DFT results

| compound | space group | method | result |
|---|---|---|---|
| Y₅Ru₄Pd | P4/mmm, tetragonal | r2SCAN | resistivity times mean free path along worst axis 15.0 ×10⁻¹⁶ Ω m² |
| Ba₂NiRhBi₄ | Amm2, orthorhombic | r2SCAN+rVV10 | resistivity times mean free path along worst axis 47.5 ×10⁻¹⁶ Ω m² |
| Hf4CoNiP2 | Pm | r2SCAN | resistivity times mean free path along worst axis 31.7 ×10⁻¹⁶ Ω m² |
| ZrPd8Zn2 | C2/m | r2SCAN | resistivity times mean free path along worst axis 21.6 ×10⁻¹⁶ Ω m² |
| BaRu4B4 | P42/n | r2SCAN | resistivity times mean free path along worst axis 23.9 ×10⁻¹⁶ Ω m² |
| CaCu₄P₃ | P4/mmm, tetragonal | r2SCAN | resistivity times mean free path along worst axis 18.9 ×10⁻¹⁶ Ω m² |
| Mo₄Rh₃Pt₂ | C2/m, monoclinic | r2SCAN | resistivity times mean free path along worst axis 12.9 ×10⁻¹⁶ Ω m² |
| Pt9Ga2Sb | P4/mmm | r2SCAN | resistivity times mean free path along worst axis 29.4 ×10⁻¹⁶ Ω m² |
| Rh₇Pt₅ | C2/m, monoclinic | r2SCAN | resistivity times mean free path along worst axis 4.82 ×10⁻¹⁶ Ω m² |
| CaZrCu₄Al₂ | P6̄m2, hexagonal | r2SCAN | resistivity times mean free path along worst axis 39.2 ×10⁻¹⁶ Ω m² |
| CoRh₃Pt₁₂ | P4/mmm, tetragonal | r2SCAN | resistivity times mean free path along worst axis 9.24 ×10⁻¹⁶ Ω m²; spin polarisation of current -1 % |
| Hf₅Sn₃Ge | P6₃/mcm, hexagonal | r2SCAN | resistivity times mean free path along worst axis 32.0 ×10⁻¹⁶ Ω m² |
| SrRhGe₂Si | I4mm, tetragonal | r2SCAN | resistivity times mean free path along worst axis 20.1 ×10⁻¹⁶ Ω m² |
| ScAuSb₂ | Cm, monoclinic | r2SCAN | resistivity times mean free path along worst axis 18.3 ×10⁻¹⁶ Ω m² |
| Y5Se | Cm | r2SCAN | resistivity times mean free path along worst axis 80.6 ×10⁻¹⁶ Ω m²; spin polarisation of current -11 % |
| YMgRhSi₂ | C2/m, monoclinic | r2SCAN | resistivity times mean free path along worst axis 49.2 ×10⁻¹⁶ Ω m² |
| Mg6RhSn2 | P-62m | r2SCAN | resistivity times mean free path along worst axis 22.9 ×10⁻¹⁶ Ω m² |
| Y₂Co₂Al | Cmmm, orthorhombic | r2SCAN | resistivity times mean free path along worst axis 32.6 ×10⁻¹⁶ Ω m² |
| CaMg₂Au₄ | Immm, orthorhombic | r2SCAN | resistivity times mean free path along worst axis 19.6 ×10⁻¹⁶ Ω m² |
| Ba₅Al₂Sn₅ | C2/m, monoclinic | r2SCAN | resistivity times mean free path along worst axis 125 ×10⁻¹⁶ Ω m² |
| Nb₅Ge₂As | I4/mcm, tetragonal | r2SCAN | resistivity times mean free path along worst axis 12.7 ×10⁻¹⁶ Ω m² |
| MoCrNiRu | Pmmm, orthorhombic | r2SCAN | resistivity times mean free path along worst axis 15.1 ×10⁻¹⁶ Ω m² |
| Rh₂Al₅ | P6₃/mmc, hexagonal | r2SCAN | resistivity times mean free path along worst axis 68.6 ×10⁻¹⁶ Ω m² |
| NdCuIn | P6̄2m, hexagonal | r2SCAN | resistivity times mean free path along worst axis 33.3 ×10⁻¹⁶ Ω m² |
| WNi₄P₁₆ | C2/c, monoclinic | r2SCAN | resistivity times mean free path along worst axis 54.8 ×10⁻¹⁶ Ω m² |
| Ba₃ScZr₂O₉ | P3̄m1, trigonal | r2SCAN | resistivity times mean free path along worst axis 53.9 ×10⁻¹⁶ Ω m²; spin polarisation of current -100 % |
| Zr2Pd3Al | P63/mmc | r2SCAN | resistivity times mean free path along worst axis 22.4 ×10⁻¹⁶ Ω m²; spin polarisation of current -22 % |
| HfRuPt₂ | P4/mmm, tetragonal | r2SCAN | resistivity times mean free path along worst axis 12.3 ×10⁻¹⁶ Ω m² |
| Zr₇Ir₃ | P6₃mc, hexagonal | r2SCAN | resistivity times mean free path along worst axis 29.5 ×10⁻¹⁶ Ω m² |
| Zr2Ni2Ga | P4/mbm | r2SCAN | resistivity times mean free path along worst axis 26.8 ×10⁻¹⁶ Ω m² |
| ScCoB2 | Pnma | r2SCAN | resistivity times mean free path along worst axis 48.8 ×10⁻¹⁶ Ω m² |
| Ti₂Co₂In | Immm, orthorhombic | r2SCAN | resistivity times mean free path along worst axis 29.9 ×10⁻¹⁶ Ω m² |